r²SCAN+rVV10 predicts that Mo(CO)6 adsorbed on a full inhibitor layer of ethanol (bound by EtOH → C2H5O* + ½ H2; 6.7 per nm²), less one molecule per cell, on clean (110) surface of tungsten (1.48 nm² cell) (remark: the reference layer relaxed to a lower form) has a minimum interatomic distance between O of the adsorbed molecule and H of the inhibitor layer of 2.52 Å, a height of the precursor's Mo relative to the undisturbed layer's topmost non-H atom of 3.3 Å and a net QTAIM (Bader) charge of the adsorbed species of -0.11 e.
r²SCAN+rVV10 predicts that methoxo(methyl)bis(methylcyclopentadienyl)hafnium adsorbed on a full inhibitor layer of acetylacetone (enol) (bound by Hacac + OH* → C5H7O2* + H2O; 3.3 per nm²), less one molecule per cell, on a-HfO2 (6.7 OH/nm²) (1.19 nm² cell) (remark: one patch of a glass that a learned potential made) has a minimum interatomic distance between O of the adsorbed molecule and H of the inhibitor layer of 2.29 Å, a height of the precursor's Hf relative to the undisturbed layer's topmost non-H atom of 1.7 Å and a net QTAIM (Bader) charge of the adsorbed species of 0.00 e.
r²SCAN+rVV10 predicts that Mo(CO)6 adsorbed on a full inhibitor layer of 1-hexyne (bound by BuCCH → C6H9* + ½ H2; 5.9 per nm²), less one molecule per cell, on clean (110) surface of molybdenum (1.54 nm² cell) has a minimum interatomic distance between O of the adsorbed molecule and H of the inhibitor layer of 2.41 Å, a height of the precursor's Mo relative to the undisturbed layer's topmost non-H atom of 2.1 Å and a net QTAIM (Bader) charge of the adsorbed species of -0.03 e.
r²SCAN+rVV10 predicts that tricarbonyl(trimethylenemethane)ruthenium adsorbed on a full inhibitor layer of benzenethiol (bound by PhSH → C6H5S* + ½ H2; 2.8 per nm²) on bare TiN(100) (1.78 nm² cell) (remark: its electronic state is in doubt) has a minimum interatomic distance between O of the adsorbed molecule and H of the inhibitor layer of 2.60 Å, a height of the precursor's Ru relative to the undisturbed layer's topmost non-H atom of 1.0 Å and a net QTAIM (Bader) charge of the adsorbed species of -0.03 e.
r²SCAN+rVV10 predicts that Hf(NO3)4 adsorbed on a full inhibitor layer of butanethiol (bound by BuSH → C4H9S* + ½ H2; 6.1 per nm²), less one molecule per cell, on clean (111) surface of copper (1.48 nm² cell) (remark: the adsorbed precursor is ionized, so this holds only at about one per cell) has a minimum interatomic distance between O of the adsorbed molecule and H of the inhibitor layer of 2.44 Å, a height of the precursor's Hf relative to the undisturbed layer's topmost non-H atom of 1.5 Å and a net QTAIM (Bader) charge of the adsorbed species of -0.42 e.
r²SCAN+rVV10 gives MoO2Cl2 adsorbed on a full inhibitor layer of butylphosphonic acid (bound by BuPO3H2 + OH* → PC4H10O3* + H2O; 4.7 per nm²), less one molecule per cell, on amorphous Ta2O5 with 4.7 OH per nm² (1.27 nm² cell) (remark: one patch of a glass that a learned potential made; the reference layer relaxed to a lower form; the slab has a lower form) a minimum interatomic distance between O of the adsorbed molecule and H of the inhibitor layer of 1.62 Å, a minimum interatomic distance between Mo of the adsorbed molecule and O of the inhibitor layer of 2.10 Å, a height of the precursor's Mo relative to the undisturbed layer's topmost non-H atom of -2.0 Å and a net QTAIM (Bader) charge of the adsorbed species of -0.13 e.
r²SCAN+rVV10 gives RuO4 adsorbed on a full inhibitor layer of (dimethylamino)trimethylsilane (bound by SiMe3(NMe2) + H* → SiC3H9* + C2H7N; 2.8 per nm²), less one molecule per cell, on a-SiO2 (4.1 OH/nm²) (1.45 nm² cell) (remark: one patch of a glass that a learned potential made; the slab has a lower form) a minimum interatomic distance between O of the adsorbed molecule and H of the inhibitor layer of 2.54 Å, a height of the precursor's Ru relative to the undisturbed layer's topmost non-H atom of -0.6 Å and a net QTAIM (Bader) charge of the adsorbed species of -0.04 e.
r²SCAN+rVV10 predicts that RuO4 adsorbed on a full inhibitor layer of butanoic acid (bound by nPrCOOH + NH2* → C4H7O2* + NH3; 4.3 per nm²), less one molecule per cell, on a-Si3N4 with 4.3 NH2/nm² and 4.3 NH/nm² (1.16 nm² cell) (remark: one patch of a glass that a learned potential made; the slab has a lower form) has a minimum interatomic distance between O of the adsorbed molecule and H of the inhibitor layer of 2.32 Å, a height of the precursor's Ru relative to the undisturbed layer's topmost non-H atom of -0.9 Å and a net QTAIM (Bader) charge of the adsorbed species of -0.20 e.
r²SCAN+rVV10 predicts that RuO4 adsorbed on a full inhibitor layer of butylphosphonic acid (bound by BuPO3H2 → PC4H10O3* + ½ H2; 5.7 per nm²) on clean (0001) surface of ruthenium (1.57 nm² cell) (remark: the adsorbed precursor is ionized, so this holds only at about one per cell; the reference layer relaxed to a lower form) has a minimum interatomic distance between O of the adsorbed molecule and H of the inhibitor layer of 2.33 Å, a height of the precursor's Ru relative to the undisturbed layer's topmost non-H atom of 0.5 Å and a net QTAIM (Bader) charge of the adsorbed species of -0.61 e.
r²SCAN+rVV10 predicts that Mo(CO)6 adsorbed on a full inhibitor layer of ethanol (bound by EtOH + OH* → C2H5O* + H2O; 5.4 per nm²) on amorphous Al2O3 with 7.2 OH per nm² (1.11 nm² cell) (remark: one patch of a glass that a learned potential made; the slab has a lower form) has a minimum interatomic distance between O of the adsorbed molecule and H of the inhibitor layer of 2.53 Å, a height of the precursor's Mo relative to the undisturbed layer's topmost non-H atom of 1.5 Å and a net QTAIM (Bader) charge of the adsorbed species of -0.03 e.